Computed values

AlInP2 (space group P-4m2), Ar_i defect
functional: r²SCAN
closest argon–aluminum distance, charge state +2: 2.53 Å
closest argon–aluminum distance, charge state 0: 2.57 Å